[DFT (r2SCAN)] cubic perovskite barium metagermanate (space group Pm-3m), 2 GPa: unit-cell parameter a = 3.905 Å, calculated density = 7.196 g/cm^3, mean nearest-neighbour distance = 2.114 Å, minimum first-shell coordination distance d_min of Ge = 1.952 Å, d_max from Ge to its first coordination shell = 1.952 Å, volume change = -1.218 % [measured: BaGeO3 (hexagonal) at ambient pressure: density 4.73 g/cm³]